{"formula": "Zn5HgS2Te4", "sg": "P3m1", "xc": "PET-OMat-S (machine-learned potential)", "Voigt–Reuss–Hill shear modulus [GPa]": 19.19, "aggregate Young's modulus Y (VRH) [GPa]": 50.38, "C11 [GPa]": 66.82, "C12 [GPa]": 32.73, "C13 [GPa]": 28.53, "C33 [GPa]": 92.51}
{"formula": "CdInPSe", "sg": "R3m", "xc": "PET-OMAD-S (machine-learned potential)", "Voigt–Reuss–Hill shear modulus [GPa]": 23.50, "aggregate Young's modulus Y (VRH) [GPa]": 62.02, "C11 [GPa]": 94.06, "C12 [GPa]": 39.75, "C13 [GPa]": 36.10, "C33 [GPa]": 103.2}
{"formula": "RuCo2Ni2", "sg": "R-3m", "xc": "MACE-MPA-0 (machine-learned potential)", "Voigt–Reuss–Hill shear modulus [GPa]": 111.4, "aggregate Young's modulus Y (VRH) [GPa]": 285.9, "C11 [GPa]": 404.8, "C12 [GPa]": 166.2, "C13 [GPa]": 111.8, "C33 [GPa]": 391.4}
{"formula": "CdHgZn2Te2Se2", "sg": "Cm", "xc": "Stillinger-Weber (force field)", "Voigt–Reuss–Hill shear modulus [GPa]": 23.12, "aggregate Young's modulus Y (VRH) [GPa]": 60.75, "maximum phonon frequency at Γ (simulation cell) [cm⁻¹]": 298.2, "enthalpy of mixing ΔH_mix from the Cm end members CdHgZn2Te4 and CdHgZn2Se4 [meV atom⁻¹]": 9.949, "Voigt-Reuss-Hill Poisson ratio ν_VRH": 0.314, "vL (polycrystal) [km/s]": 3.668}
{"formula": "Li2PbF6", "sg": "P-31m", "xc": "SevenNet-0 (machine-learned potential)", "Voigt–Reuss–Hill shear modulus [GPa]": 24.34, "aggregate Young's modulus Y (VRH) [GPa]": 60.94, "C11 [GPa]": 71.13, "C12 [GPa]": 24.14, "C13 [GPa]": 26.75, "C33 [GPa]": 71.32}
{"formula": "Sc4OSe3", "sg": "Cmmm", "xc": "MACE-MPA-0 (machine-learned potential)", "Voigt–Reuss–Hill shear modulus [GPa]": 47.51, "aggregate Young's modulus Y (VRH) [GPa]": 118.9, "Voigt-Reuss-Hill Poisson ratio ν_VRH": 0.251, "vL (polycrystal) [km/s]": 5.402, "isotropic aggregate VS [km/s]": 3.114, "Debye temperature from elastic constants [K]": 390.4}
{"formula": "Sr2PtP", "sg": "Amm2", "xc": "PET-OMat-S (machine-learned potential)", "Voigt–Reuss–Hill shear modulus [GPa]": 21.56, "aggregate Young's modulus Y (VRH) [GPa]": 56.39, "Voigt-Reuss-Hill Poisson ratio ν_VRH": 0.308, "vL (polycrystal) [km/s]": 3.533, "isotropic aggregate VS [km/s]": 1.862, "Debye temperature from elastic constants [K]": 207.2}
{"formula": "LiSnGaF6", "sg": "P312", "xc": "PET-MAD-S 1.6 (machine-learned potential)", "Voigt–Reuss–Hill shear modulus [GPa]": 24.56, "aggregate Young's modulus Y (VRH) [GPa]": 65.16, "C11 [GPa]": 94.37, "C12 [GPa]": 46.72, "C13 [GPa]": 48.63, "C33 [GPa]": 87.26}
{"formula": "IrCo2Al2Ga", "sg": "I4/mmm", "xc": "SevenNet-l3i5 (machine-learned potential)", "Voigt–Reuss–Hill shear modulus [GPa]": 64.58, "aggregate Young's modulus Y (VRH) [GPa]": 174.1, "maximum phonon frequency at Γ (simulation cell) [cm⁻¹]": 337.7, "enthalpy of mixing ΔH_mix from the P4/mmm end members IrCo2Al3 and IrCo2Ga3 [meV atom⁻¹]": 11.37, "Voigt-Reuss-Hill Poisson ratio ν_VRH": 0.348, "vL (polycrystal) [km/s]": 5.372}
{"formula": "TiCuAl2", "sg": "P4/mmm", "xc": "PET-OMAD-S (machine-learned potential)", "Voigt–Reuss–Hill shear modulus [GPa]": 65.23, "aggregate Young's modulus Y (VRH) [GPa]": 164.4, "C11 [GPa]": 180.3, "C12 [GPa]": 77.32, "C13 [GPa]": 85.31, "C33 [GPa]": 170.9}
{"formula": "CaNi2Zn2", "sg": "I4/mmm", "xc": "PET-OMat-S (machine-learned potential)", "Voigt–Reuss–Hill shear modulus [GPa]": 26.10, "aggregate Young's modulus Y (VRH) [GPa]": 70.68, "C11 [GPa]": 112.2, "C12 [GPa]": 47.85, "C13 [GPa]": 75.03, "C33 [GPa]": 116.2}
{"formula": "Cd2Sn2AsSb3", "sg": "C2", "xc": "GAM", "Voigt–Reuss–Hill shear modulus [GPa]": 17.86, "aggregate Young's modulus Y (VRH) [GPa]": 45.20, "Voigt-Reuss-Hill Poisson ratio ν_VRH": 0.265, "vL (polycrystal) [km/s]": 3.295, "isotropic aggregate VS [km/s]": 1.862, "Debye temperature from elastic constants [K]": 186.1}